{"compound": "Ta(100) [Im3̄m] on top of MnIr(110) [P4/mmm]", "method": "r2SCAN+rVV10", "work of separation [J m⁻²]": 4.75, "shortest interatomic distance across the interface [Å]": 2.40, "ΔΦ (Ta relative to MnIr) [eV]": -1.01}
{"compound": "MgS(100) [Fm3̄m] on top of BeSe(100) [F4̄3m]", "method": "r2SCAN+rVV10", "work of separation [J m⁻²]": 0.994, "shortest interatomic distance across the interface [Å]": 2.10, "interfacial dipole shift [eV]": -1.06}
{"compound": "CsBr(110) [Pm3̄m] on a CsGeI₃(112̄0) [R3m] substrate", "method": "r2SCAN+rVV10 with HSE06 band edges", "hole barrier from CsBr into CsGeI₃ [eV]": -0.868, "electron barrier from CsGeI₃ into CsBr [eV]": 3.63}
{"compound": "Fm-3m NaCl(100) on R-3m KHoS2(10-14)", "method": "r2SCAN+rVV10 with HSE06 band edges", "remark": "4f levels left out", "hole barrier from NaCl into KHoS₂ [eV]": -2.64, "electron barrier from KHoS₂ into NaCl [eV]": 0.865}
{"compound": "Ru(101̄1) [P6₃/mmc] on top of ZnS(110) [F4̄3m]", "method": "r2SCAN+rVV10", "remark": "this method failed a lab check: work of separation", "work of separation [J m⁻²]": 2.40}
{"compound": "P(010) [Cmce] on a MoSe₂(0001) [P6₃/mmc] substrate", "method": "r2SCAN+rVV10 with HSE06 band edges", "hole barrier from P into MoSe₂ [eV]": 0.873, "electron barrier from MoSe₂ into P [eV]": -0.136}
{"compound": "LiCl(100) [Fm3̄m] on a RuAl₂(101) [Fddd] substrate", "method": "r2SCAN+rVV10 with HSE06 band edges", "hole barrier from LiCl into RuAl₂ [eV]": -3.85, "electron barrier from RuAl₂ into LiCl [eV]": 3.45}
{"compound": "K₂S(111) [Fm3̄m] on top of AgScO₂(011̄2) [R3̄m]", "method": "r2SCAN+rVV10", "work of separation [J m⁻²]": 0.378, "shortest interatomic distance across the interface [Å]": 2.58, "interfacial dipole shift [eV]": -1.48}